Crystal  Space group  Method  Remark  Result
Zr2Mn2Rh6Ga3Sn  R3m  r²SCAN  -  largest atom-resolved magnetic moment 3.92 μ_B; μ_0M 0.00 T; magnitude of the spin polarization at the Fermi level 17 %; magnetic energy difference ΔE = E_other − E_FM (lowest-energy other order) -108 meV per magnetic atom
Fe2AlO4  Imma  r2SCAN+U  -  largest atom-resolved magnetic moment 3.99 μ_B; μ_0M 0.00 T; magnetic energy difference ΔE = E_other − E_FM (lowest-energy other order) -1 meV per magnetic atom
CoO2  Pnnm  r2SCAN+U+rVV10  -  largest atom-resolved magnetic moment 0.36 μ_B; μ_0M 0.47 T; magnitude of the spin polarization at the Fermi level 100 %; magnetic energy difference ΔE = E_other − E_FM (lowest-energy other order) 24.5 meV per magnetic atom
AgMg2(PO4)2  P21/c  r²SCAN  the magnetic order is undecided  largest atom-resolved magnetic moment 0.48 μ_B; μ_0M 0.08 T; magnetic energy difference ΔE = E_other − E_FM (lowest-energy other order) 0.0 meV per magnetic atom
Cr2GeO5  P21/c  r2SCAN+U  -  largest atom-resolved magnetic moment 2.43 μ_B; μ_0M 0.00 T; magnetic energy difference ΔE = E_other − E_FM (lowest-energy other order) -30 meV per magnetic atom
Sr2CoPdO4  P4/mmm  r2SCAN+U  -  largest atom-resolved magnetic moment 2.36 μ_B; μ_0M 0.00 T; magnitude of the spin polarization at the Fermi level 0.00 %; magnetic energy difference ΔE = E_other − E_FM (lowest-energy other order) -8 meV per magnetic atom
MnScTiO5  P21/c  r2SCAN+U  -  largest atom-resolved magnetic moment 3.31 μ_B; μ_0M 0.48 T; magnetic energy difference ΔE = E_other − E_FM (lowest-energy other order) 1 meV per magnetic atom
FeRuSi  Cmcm  r²SCAN  -  largest atom-resolved magnetic moment 2.68 μ_B; μ_0M 0.90 T; magnitude of the spin polarization at the Fermi level 50 %; magnetic energy difference ΔE = E_other − E_FM (lowest-energy other order) 21 meV per magnetic atom
Cs3FeI4F  Cm  r2SCAN+U  the magnetic order is undecided  largest atom-resolved magnetic moment 3.20 μ_B; μ_0M 0.12 T; magnetic energy difference ΔE = E_other − E_FM (lowest-energy other order) 0.0 meV per magnetic atom
Cu2ZrGeO6  C2/c  r²SCAN  -  largest atom-resolved magnetic moment 0.58 μ_B; μ_0M 0.00 T; magnetic energy difference ΔE = E_other − E_FM (lowest-energy other order) -57.9 meV per magnetic atom
Fe(CH6N3)2(SO4)2F  C2/c  r2SCAN+rVV10  -  largest atom-resolved magnetic moment 3.94 μ_B; μ_0M 0.00 T; magnetic energy difference ΔE = E_other − E_FM (lowest-energy other order) -53 meV per magnetic atom
TaMnCo2  Fm-3m  r²SCAN  -  largest atom-resolved magnetic moment 3.56 μ_B; μ_0M 1.33 T; magnitude of the spin polarization at the Fermi level 81 %; magnetic energy difference ΔE = E_other − E_FM (lowest-energy other order) 115 meV per magnetic atom